The reaction MoO2Cl2 → MoO2Cl* + Cl* at a full inhibitor layer of methanethiol (bound by MeSH → CH3S* + ½ H2; 6.2 per nm²) on clean TiN(100) (slab cell with a surface area of 1.78 nm²) was studied in r2SCAN+rVV10 (remark: other bonds change too), where its qB(reacting Ti, TS) from Bader charge analysis equals 1.91 e, its qB(reacting Mo, TS) from Bader charge analysis equals 2.30 e and its qB(reacting Cl, TS) from Bader charge analysis equals -0.68 e.